Computed values

Within PET-MAD (a learned potential, unrelaxed), S substituting for Ge in plane 1 at the interface of amorphous Ti0.50(Si,Ge)0.50 on Si0.5Ge0.5 (site 4, with 2 Ti, 2 Ge and 1 Si neighbors, sample 19) is found to have a segregation energy relative to the bulk of -1.66 eV.

Within the mean of r²SCAN and BEEF-vdW, oxygen on Mo(110), after 30 L of O2 at 450 K is found to have an adsorption energy E_ads of the final O adatoms of -3.62 eV and a ⟨E_ads(O)⟩ of -3.93 eV.

oxygen on a monolayer of Rh on Pt(111), after 300 L of O2 at 600 K was studied in the mean of r²SCAN and BEEF-vdW, where its adsorption energy E_ads of the final O adatoms equals -1.60 eV and its ⟨E_ads(O)⟩ equals -2.01 eV.

O hopping along Si¹⁺-CH2(for O)-Si³⁺ at a Si(001)/SiO2 interface, model B (across 31: Si-O-Si 167°) at +7.0% strain was studied in HSE06 (VASP, on relaxed structures), where its total-energy change for the migration step equals -0.377 eV and its Em equals 3.03 eV.

Within a tunnelling model on HSE06 (our DFT code, unrelaxed), the P-doped a-Ti0.50(Si,Ge)0.50/Si0.5Ge0.5 contact (sample 4, dopant on Ge site 4 in plane 3, with 3 Ge and 1 Si neighbors) is found to have a log10(ρc [Ω·cm²]) of -9.31.

the Si⁴⁺–O–Si⁴⁺ diffusion path of antimony across site 1 (Si–O–Si = 119°) in a-SiO2 structure A was studied in PET-MAD (a learned potential), where its total-energy change for the migration step equals -0.161 eV and its Em equals 0.246 eV.

an amorphous Ti0.50Si0.50 contact on Si (sample 11) with Sb at void site 1 of the film, next to 3 Ti and 5 Si atoms was studied in r²SCAN (VASP, relaxed, spin orbit: False), where its segregation energy relative to the bulk equals -0.477 eV, its n-SBH change equals -0.0456 eV and its V_doped − V_undoped equals 19.3 Å3.

Within PET-MAD (a learned potential), oxygen on Zr(0001) at +6.5% strain is found to have an energy of adsorption of oxygen at 1/4 ML surface coverage of -7.37 eV, a differential O chemisorption energy (1/4 → 1/2 ML) of -6.95 eV, a differential Ead of O (θ from 1/2 to 1 ML) of -6.51 eV and a surface-normal vibrational wavenumber of O at 1/4 ML of 444 cm^-1.

the B jump across Si(II)-O-Si(IV) bridge no. 21 (bond angle 150°) in model B of the SiO2/Si(001) interface was studied in r²SCAN (VASP, relaxed), where its total-energy change for the migration step equals 0.269 eV and its Em equals 0.269 eV.

O2 on monolayer copper supported on iridium (111) with 1/4 monolayer of adsorbed oxygen was studied in PET-MAD (a learned potential), where its ΔE‡(O2 dissociation) equals 0.00 eV and its energy of dissociative adsorption of O2 equals -3.71 eV.

H3Si-SnH3 bond activation by insertion of AlCl was studied in r²SCAN (Psi4), where its barrier to insertion equals 50.85 kJ mol⁻¹, its energy change of the reaction equals -94.67 kJ mol⁻¹ and its ET − ES of the attacking species equals 251.22 kJ mol⁻¹.

the Ru(10-13) GB with C_i at site 1 and C_i at site 3 was studied in PET-MAD (a learned potential), where its E_seg per defect equals -0.614 eV, its specific grain-boundary energy equals -0.26 J m-2 and its excess free volume equals 0.498 Å.

a (10-12) grain boundary in Ru with O for its tight atom was studied in PET-MAD (a learned potential), where its E_seg per defect equals -1.67 eV and its excess free volume equals 0.537 Å.

the Se-on-Si substitution with 5 Ti and 1 Si neighbours in the film of the a-Ti0.50Si0.50-on-Si contact (site 9, sample 10) was studied in PET-MAD (a learned potential, unrelaxed), where its segregation energy relative to the bulk equals -1.59 eV.

Within PET-MAD (a learned potential), a Σ5(210) grain boundary in Cu with O in hole 1 and C in hole 2 and O in hole 3, in a 2-fold cell is found to have an E_seg per defect of -0.69 eV, a specific grain-boundary energy of -0.189 J m-2 and an excess free volume of 1.25 Å.

Within HSE06 (Psi4), H3Si-NH2 bond activation by insertion of AlF is found to have a complex binding energy of 22.74 kJ mol⁻¹, a barrier to insertion of 58.98 kJ mol⁻¹ and an energy change of the reaction of -113.78 kJ mol⁻¹.

Within a tunnelling model on HSE06 with spin–orbit coupling, the C-for-Si substitution in layer 1 of wide a-Ti0.50Si0.50/Si interface sample 10 (site 1, NN: 1 Ti + 4 Si) is found to have a log10(ρc [Ω·cm²]) of -8.92.

oxygen on Hf(0001) at +2% strain was studied in PET-MAD (a learned potential), where its energy of adsorption of oxygen at 1/4 ML surface coverage equals -7.48 eV, its differential O chemisorption energy (1/4 → 1/2 ML) equals -7.05 eV, its differential Ead of O (θ from 1/2 to 1 ML) equals -6.55 eV and its surface-normal vibrational wavenumber of O at 1/4 ML equals 462 cm^-1.

a Σ3(111) grain boundary in Rh with H in hole 1 was studied in LDA (Quantum ESPRESSO, on a learned potential's structure, mesh ang: 48), where its E_seg per defect equals -0.0310 eV and its specific grain-boundary energy equals 0.0107 J m-2.

Within r²SCAN (VASP, relaxed, spin orbit: False), an amorphous Ti0.50Si0.50 contact on Si (sample 10) with In at void site 2 of the film, next to 2 Ti and 7 Si atoms is found to have a segregation energy relative to the bulk of -0.798 eV, an n-SBH change of 0.0273 eV and a V_doped − V_undoped of 13.0 Å3.

H3Ge-OH bond activation by insertion of AlH was studied in ωB97M-V (Psi4), where its complex binding energy equals 57.22 kJ mol⁻¹, its barrier to insertion equals -26.56 kJ mol⁻¹ and its energy change of the reaction equals -250.83 kJ mol⁻¹.

Within r²SCAN (VASP, relaxed, spin orbit: False), the B_Si defect coordinated to 2 Pt and 2 Si at site 1 in plane 1 of Si/a-Pt0.50Si0.50 junction sample 2 is found to have a segregation energy relative to the bulk of -0.0314 eV, an n-SBH change of 0.0705 eV and a V_doped − V_undoped of -13.9 Å3.

Al-doped a-Ti0.33(Si,Ge)0.67/Si0.5Ge0.5 contact sample 4 (dopant on Si site 1, plane 5, coordination: 1 Ge + 3 Si) was studied in r²SCAN (our DFT code, on VASP's structure), where its segregation energy relative to the bulk equals -0.222 eV and its n-SBH change equals 0.939 eV.

In substituting for Si in plane 3 (site 3, 4 Si neighbors) at the a-Ni0.50Si0.50/Si interface, sample 3 was studied in r²SCAN (VASP, relaxed, spin orbit: False), where its segregation energy relative to the bulk equals -0.317 eV, its n-SBH change equals 0.248 eV and its V_doped − V_undoped equals 6.00 Å3.